Compound, System, Functional, Remark, Lower limit of log10 of the uptake-rate ratio Ru(0001)/SiOCH at 150 °C, "Upper bound on log10 of the uptake-rate ratio, Ru(0001) to SiOCH, at 150 °C"
bare Ru(0001) against SiOCH (modelled by methylated amorphous SiO2 with 2.8 Si-CH3 and 1.4 OH per nm²), "initial uptake of (2,4-dimethylpentadienyl)(ethylcyclopentadienyl)ruthenium after the inhibitor 3-hexyne (100 Pa; a layer with a one-molecule gap in each cell wherever it stays), precursor at 10 Pa", transition-state theory on rev-vdW-DF2//r2SCAN+rVV10 (no better than guessing on published processes), "this method missed its lab check on sticking probabilities; first steps on ideal surfaces, not a film's selectivity; one patch of a glass that a learned potential made; the limits are for a further step that takes 1 s or no time; the slab may have a lower form; this approach missed its lab check on selectivity; uptake on Ru(0001) is rough; uptake on SiOCH may be too low", -2.7, -1.3